Computed values

CoIrAl₂ intermetallic [P4/mmm, #123], superlattice with 2/2 periodicity; DFT-r2SCAN; theoretical band gap: 0.00 eV
ZrTiS4 [P2/m]; TM (remark: doubtful: it includes the strain energy of another functional's geometry); ΔEf: -1.52 eV/atom